First-principles data

Formula; System; Theory; Remark; EB(Ga 2p3/2) (adsorbate-free surface E_vac = 0, calibrated to one experimental line) [eV]
bare β-Ga2O3 (010) surface; "surface Ga atom (bonded to 3 O, and to Cl of the adsorbate; 0.1 Å above the adsorbate-free surface's top heavy atom; Ga-O 1.81 to 1.91 Å, Ga-adsorbate Cl 2.22 Å) beside reacted ZrCl4 (split into Cl3Zr (on Ga and O) and Cl (on Ga)), coverage 0.73 per nm²"; PBEsol ΔSCF on r2SCAN+rVV10 geometries; "its lab check passed, but had no case like this; the surface is metastable, as it has a lower form; its calibration, in a metal, may not carry over; other products may be lower"; 1123.57